- tetragonal AgMg2BaGe (I4mm), neutral point defect Ge_Ag, 25-atom host supercell, chemical potentials taken from the elemental phases: r²SCAN formation energy -0.8 eV
- orthorhombic WTaSe3Te (Imm2), neutral point defect V_Se (site 2 of 3), 24-atom host supercell, chemical potentials taken from the elemental phases: r2SCAN+SOC (remark: doubtful: it includes the strain energy of another functional's geometry) formation energy 3.3 eV
- rhombohedral La8As3PSe4 (R-3m), neutral point defect H_i, 32-atom host supercell, chemical potentials taken from the elemental phases: r²SCAN formation energy 0.0 eV
- trigonal InGeGaTe3 (P3m1), neutral point defect V_Te (next to 3 Ga and 3 Ge), 24-atom host supercell, chemical potentials taken from the elemental phases: HSE (remark: doubtful: it includes the strain energy of another functional's geometry) formation energy 1.6 eV